Calculations on a neutral Zr antisite on the Sb site in trigonal Zr$_6$GeSb$_2$ in P31m (27-atom cell, from the pure elements) with DFT-PBEsol yield a formation energy of 3.68 eV.
Calculations on the (100) surface of BaHgAsF in P4/nmm (8.9 Å film) with hybrid DFT (HSE06) yield an electron affinity χ of 2.46 eV.
Calculations on a neutral P antisite on the Si site in orthorhombic Nb$_5$Si$_2$P in Fmmm (32-atom cell) with PBEsol+DMFT yield a largest paramagnetic-state d-shell local moment at long times of 0.111 Bohr magnetons and a max. instantaneous d moment of 1.722 Bohr magnetons.
Calculations on a Sn substitutional on Ga (9-fold site) in hexagonal CaAg$_6$Ga$_4$ in P-6m2 (1 in 12) with hybrid DFT (HSE06) yield a mean density of states in a window of roughly ±0.4 eV centred on E$_F$ of 0.311 states/eV per atom.
Calculations on triclinic Mg$_3$Cd$_4$S$_4$Se$_3$ in P1 with evGW0@r2SCAN yield a computed largest spacing between adjacent energy levels near the Fermi level of 2.729 eV and a computed occupied-unoccupied gap of 2.729 eV.
Calculations on an In substitutional on Zn (site 1 of 3) in triclinic Cd$_3$Zn$_3$STe$_5$ in P1 (1 in 6) with DFT (r2SCAN) yield a unit-cell parameter a of 4.443 Å, a lattice parameter b of 7.243 Å, a cell length c of 11.72 Å, a ⟨d⟩ from the doped site to its 4 NNs of 2.882 Å and a relative change in volume per atom of 2.856 %.
With DFT (r2SCAN), we obtain for a Zr substitutional on Ta in rhombohedral TaNbV$_2$O$_6$ in R3 (1 in 4) a mean density of states in a window of roughly ±0.4 eV centred on E$_F$ of 0.309 states/eV per atom, a degree of spin polarisation around E$_F$ of -33.01 %, a net magnetic moment of the simulation cell (spin only) of 17 Bohr magnetons and a maximum site-projected spin moment of 2.055 Bohr magnetons.
Calculations on a Ru substitutional on Cd in chalcopyrite cadmium silicon arsenide (1 in 10) with DFT-PBEsol (remark: doubtful: the moment doesn't fit the electron count, so bands are partly filled on this k-mesh) yield a computed occupied-unoccupied gap of 0.000 eV.
Calculations on the (100) surface plane of tetragonal Ti$_2$PtSi$_2$ in P4/mbm (9.3 Å film) with DFT-PBEsol yield a computed energy band gap of 0.00 eV.
With DFT-PBEsol, we obtain for monoclinic YScFe$_2$CGe$_2$ in Cm a min. internuclear distance of 1.750 Å.
Calculations on neutral Li in an interstitial position in tetragonal BeCdSe$_2$ in I-42d (32-atom cell) with DFT (r2SCAN) yield a maximum displacement of a host atom from its unrelaxed position of 0.282 Å.
With DFT-PBEsol, we obtain for the (100) surface plane of tetragonal TaRh$_2$Zn in I4/mmm (10.2 Å film) a mean density of states in a window of roughly ±0.2 eV centred on E$_F$ of 0.723 states/eV per atom.
With DFT (r2SCAN), we obtain for a neutral Mg vacancy (site 3 of 3) in Mg6VFeO8 in P4/mmm (32-atom cell) a net magnetic moment of the simulation cell (spin only) of 12.56 Bohr magnetons and a maximum site-projected spin moment of 3.591 Bohr magnetons.
With r2SCAN+D3(BJ), we obtain for a sheet of NiO2 in P63mc (1 layer) an ionisation energy of 8.76 eV.
Calculations on a neutral Mo vacancy in W5MoAl2 in P-4m2 (32-atom cell) with optB86b-vdW yield a mean density of states in a window of roughly ±0.4 eV centred on E$_F$ of 0.480 states/eV per atom.
With DFT (r2SCAN), we obtain for orthorhombic V$_4$ZnAlC$_2$ in Amm2 a mean atomic volume of 11.8 Å^3/atom.
With SG4, we obtain for the (10-10) surface plane of hexagonal CaY$_2$Cu$_6$ in P6/mmm (18.8 Å film) (remark: doubtful: it includes the strain energy of another functional's geometry) a surface energy per unit area of 1.43 J m⁻².
Calculations on a (010)-oriented surface of Cd₅SSeTe₃ in Cm (slab thickness = 8.9 Å) with TM yield an electron affinity χ of 3.92 eV.
With DFT (r2SCAN), we obtain for a neutral Ca vacancy (site 2 of 3) in Ca5AuZn4 in P4/mmm (40-atom cell) a mean density of states in a window of roughly ±0.4 eV centred on E$_F$ of 0.654 states/eV per atom.
Calculations on a Zr substitutional on Y in tetragonal LaYPd$_6$ in P4/mmm (1 in 4) with SOGGA (remark: doubtful) yield a substitution energy of -0.21 eV.
With MACE-MPA-0 (machine-learned potential), we obtain for a neutral N vacancy (next to 6 Ta) in hexagonal Ta$_2$NbN$_3$ in P6$_3$/mmc (48-atom cell, from the pure elements) a formation energy of 2.59 eV.
Calculations on tetragonal NaBaAgSnSe$_4$ in I-4 with mBEEF yield an average electron effective mass of 0.29 m0.
With PBEsol+D3, we obtain for the (100) surface plane of orthorhombic Hg$_2$SeTe in Pmn2$_1$ (13.4 Å film) an electron affinity χ of 4.65 eV.
With DFT (r2SCAN), we obtain for the (100) surface plane of tetragonal Zn$_7$Al in I4/mmm (7.7 Å film) a mean density of states in a window of roughly ±0.2 eV centred on E$_F$ of 0.372 states/eV per atom.
With PET-MAD-S 1.6 (machine-learned potential), we obtain for AuAsTe in P21/c (remark: without LO-TO splitting) a top zone-centre optical mode of 211 cm-1.
Calculations on a Ta substitutional on Zr in trigonal Hf$_2$ZrS$_2$Se$_4$ in P-3m1 (1 in 4) with RS-DDH (remark: doubtful) yield a net magnetic moment of the simulation cell (spin only) of 0.500 Bohr magnetons and a maximum site-projected spin moment of 0.159 Bohr magnetons.
With HSE03, we obtain for triclinic Ta$_{12}$MoW$_5$ in P-1 (close pair) (remark: doubtful: it includes the strain energy of another functional's geometry) an energy of the pair relative to the two isolated defects of 0.003 eV.
Calculations on a two-dimensional crystal of monoclinic Hf$_3$Ta$_2$S$_2$Se$_8$ in Cm (1 layer) with r2SCAN+rVV10 yield an electron work function of 5.35 eV.
Calculations on the (10-10) surface of Y3ZnGa3Ge2 in P-62m (6.1 Å film) with HISS (remark: doubtful: it includes the strain energy of another functional's geometry) yield a surface energy per unit area of 1.04 J m⁻².
With WC, we obtain for Zr substituting for V in V2CS in P63/mmc (1 in 16) a mean density of states in a window of roughly ±0.4 eV centred on E$_F$ of 0.679 states/eV per atom.
Calculations on monoclinic SrCa$_3$S$_2$Cl$_4$ in Pm with r2SCAN+D3(BJ) yield an average electron effective mass of 0.76 m0.
With HSE06+D3(BJ), we obtain for monoclinic digallium pentatelluride in C2/m an E$_f$ of -0.27 eV atom⁻¹.